Simulation summary

Compound, Symmetry, System, Functional, Remark, Result
Ag₅InAsO₆, "P312, No. 149", -, WC, -, average DOS within approximately ±0.4 eV of the Fermi level 0.137 states/eV per atom
Ba₂La₂MnO₆, "I4/mmm, No. 139", -, DFT-PBEsol, doubtful, average DOS within approximately ±0.4 eV of the Fermi level 0.199 states/eV per atom; spin polarisation of the electronic states near the Fermi level -34.22 %
Ta₃SbSe₁₀, "P4mm, No. 99", -, DFT-r2SCAN, -, average DOS within approximately ±0.4 eV of the Fermi level 0.315 states/eV per atom
HfZrAs₂P₂, "Pm, No. 6", "uniaxial [100] strain of +2.4%, laterally clamped", DFT-PBE, -, average DOS within approximately ±0.4 eV of the Fermi level 0.165 states/eV per atom; strain energy 6.430 meV atom⁻¹; uniaxial stress (tension positive) 4.784 GPa
YCo₄B, "P6/mmm, No. 191", nonmagnetic calculation, DFT-PBEsol, -, average DOS within approximately ±0.4 eV of the Fermi level 1.419 states/eV per atom; energy difference ΔE relative to the calculation started from ferromagnetic (FM) order 37.75 meV per Co atom
BeAu4S6, R-3m, -, DFT-PBE, -, average DOS within approximately ±0.4 eV of the Fermi level 0.328 states/eV per atom
ordered Ta₀.₅Nb₀.₅C, "Cm, No. 8", -, DFT-PBEsol, -, average DOS within approximately ±0.4 eV of the Fermi level 0.332 states/eV per atom
MnPtGe, "P6₃/mmc, No. 194", ferromagnetic order, DFT (LDA), -, average DOS within approximately ±0.4 eV of the Fermi level 0.668 states/eV per atom; spin polarisation of the electronic states near the Fermi level -21.35 %; maximum atom-resolved spin moment 3.330 Bohr magnetons